Computed values

DFT-HSE06 gives the (0001) surface of MoCaF<sub>6</sub> (space group R-3, No. 148) (top layer Ca, then 3 F, from the bulk band edges) an EA of 5.37 eV.